Computed values

Sc₅Pd₃ (#193)
functional: r²SCAN
permittivity at 633 nm (ε1): -6.2
permittivity at 633 nm (ε2): 16

Hf₂Au₆In (#12)
functional: r²SCAN
volume: 18.6 Å³/atom

PbBiS₂F (#129)
functional: r²SCAN+rVV10
electron density of states mass: 1.6 m_e
effective density of conduction states at 300 K: 5.3e+19 per cm³
distance to the next conduction band: 0.00 eV
hole mass: 0.26 m_e
hole density of states mass: 1.2 m_e
effective density of valence states at 300 K: 3.5e+19 per cm³

ZnGaAlTe₄ (#82)
functional: r²SCAN+rVV10
electrons per atom (filled shells, Zn 3d): 10
band centre from the valence band top (filled shells, Zn 3d): -6.85 eV
electrons per atom (filled shells, Ga 4s): 1.2
band centre from the valence band top (filled shells, Ga 4s): -6.95 eV
electrons per atom (filled shells, Ga 4p): 1.9
electrons per atom (filled shells, Al 3p): 1.8